{"compound": "Ga-Zn-O in the amorphous phase (Ga:Zn at. ratio 1:2)", "system": "Zn atom (bonded to 3 O; to 4 O without the defect; 2.84 Å from the defect) at interstitial H (charge -1; as a hydroxyl; nearest metals Zn at 2.5 Å, Zn at 2.6 Å, Ga at 2.7 Å, Zn at 2.7 Å and Ga at 2.7 Å)", "method": "DFT (r2SCAN)", "remark": "not checked against measurements; a learned potential made the glass; metals trap two of the electrons, and in HSE06 such forms are almost never as stable as charge +1; includes a lasting rearrangement of the glass; without the cell's charged background, about 0.2 eV higher per unit of positive charge; with the core hole its sign may differ", "ΔEB(Zn 1s, initial state) with respect to the pristine-film Zn average [eV]": 0.24, "ΔEB(Zn 1s, initial state) with respect to the same site in the defect-free cell [eV]": 0.22}